DFT results

## In₅AsSb₄ (space group R3m)
PET-OMAD-S (machine-learned potential) results
frequency of the lowest Γ-point optical mode (negative values denote imaginary frequencies): 25.33 cm^-1

## MoPt2-type CrNi2 (space group Immm)
r²SCAN results
frequency of the lowest Γ-point optical mode (negative values denote imaginary frequencies): 183.5 cm^-1